First-principles data

Q: What does r2SCAN+U shifted to the HSE06 gap give for Cr2Te4O11 (P21/c)?
A: The onset of direct absorption at 1 per μm is 3.76 eV, the calculated onset above band gap is 0.05 eV, the onset of direct absorption at 10 per μm is 4.73 eV, the direct absorption at 589 nm is 0.00 per μm and the efficiency of an ideal solar cell 0.5 μm thick by direct absorption is 0.4 %.

Task: estimate the r2SCAN shifted to the HSE06 gap result for CsU2O4F5 (Cmcm).
Answer: onset of direct absorption at 1 per μm 5.23 eV, calculated onset above band gap 0.25 eV, onset of direct absorption at 10 per μm 6.24 eV, direct absorption at 589 nm 0.00 per μm and efficiency of an ideal solar cell 0.5 μm thick by direct absorption 0.0 %

Q: What does r2SCAN shifted to the HSE06 gap give for Cu3(OH)2F4 (P21/c)?
A: The onset of direct absorption at 1 per μm is 4.77 eV, the calculated onset above band gap is 0.22 eV, the onset of direct absorption at 10 per μm is 4.87 eV, the direct absorption at 589 nm is 0.00 per μm and the efficiency of an ideal solar cell 0.5 μm thick by direct absorption is 0.0 %.

Task: estimate the r2SCAN shifted to the HSE06 gap result for Rb3Gd(BO3)2 (P-3m1).
Answer: onset of direct absorption at 1 per μm 5.49 eV, calculated onset above band gap 1.13 eV, onset of direct absorption at 10 per μm 6.66 eV, direct absorption at 589 nm 0.00 per μm and efficiency of an ideal solar cell 0.5 μm thick by direct absorption 0.0 %

Q: What does r2SCAN+rVV10 shifted to the HSE06 gap give for C14H34N12O12S4 (P-1)?
A: The onset of direct absorption at 1 per μm is 5.13 eV, the calculated onset above band gap is 0.00 eV, the onset of direct absorption at 10 per μm is 5.14 eV, the direct absorption at 589 nm is 0.00 per μm and the efficiency of an ideal solar cell 0.5 μm thick by direct absorption is 0.0 %.

Q: What does r2SCAN+rVV10 shifted to the HSE06 gap give for C18H20Au2N8 (P-1)?
A: The onset of direct absorption at 1 per μm is 3.95 eV, the calculated onset above band gap is 0.13 eV, the onset of direct absorption at 10 per μm is 4.49 eV, the direct absorption at 589 nm is 0.00 per μm and the efficiency of an ideal solar cell 0.5 μm thick by direct absorption is 0.1 %.

Task: estimate the r2SCAN shifted to the HSE06 gap result for beta-calcium metaphosphate.
Answer: onset of direct absorption at 1 per μm 8.14 eV, calculated onset above band gap 0.57 eV, onset of direct absorption at 10 per μm 9.24 eV, direct absorption at 589 nm 0.00 per μm and efficiency of an ideal solar cell 0.5 μm thick by direct absorption 0.0 %

Q: What does r2SCAN+U+rVV10 shifted to the HSE06 gap give for Na5TiCl8 (Cmmm)?
A: The onset of direct absorption at 1 per μm is 4.63 eV, the calculated onset above band gap is 1.78 eV, the onset of direct absorption at 10 per μm is 4.73 eV, the direct absorption at 589 nm is 0.00 per μm and the efficiency of an ideal solar cell 0.5 μm thick by direct absorption is 0.0 %.

Task: estimate the r2SCAN+U shifted to the HSE06 gap result for KTl2Ni2F7 (I4/mmm).
Answer: onset of direct absorption at 1 per μm 4.89 eV, calculated onset above band gap 0.00 eV, onset of direct absorption at 10 per μm 5.00 eV, direct absorption at 589 nm 0.00 per μm and efficiency of an ideal solar cell 0.5 μm thick by direct absorption 0.0 %

Q: What does r2SCAN+U shifted to the HSE06 gap give for Bi6FeNb3O18 (P1)?
A: The onset of direct absorption at 1 per μm is 3.79 eV, the calculated onset above band gap is 0.19 eV, the onset of direct absorption at 10 per μm is 4.43 eV, the direct absorption at 589 nm is 0.00 per μm and the efficiency of an ideal solar cell 0.5 μm thick by direct absorption is 0.4 %.

Q: What does r2SCAN+U+rVV10 shifted to the HSE06 gap give for CdFe2Br8 (C2/m)?
A: The onset of direct absorption at 1 per μm is 2.84 eV, the calculated onset above band gap is 0.11 eV, the onset of direct absorption at 10 per μm is 2.93 eV, the direct absorption at 589 nm is 0.00 per μm and the efficiency of an ideal solar cell 0.5 μm thick by direct absorption is 6.5 %.

Q: What does r2SCAN shifted to the HSE06 gap give for Na2AmF6 (P-1)?
A: The onset of direct absorption at 1 per μm is 3.23 eV, the calculated onset above band gap is 0.00 eV, the onset of direct absorption at 10 per μm is 5.09 eV, the direct absorption at 589 nm is 0.00 per μm and the efficiency of an ideal solar cell 0.5 μm thick by direct absorption is 2.4 %.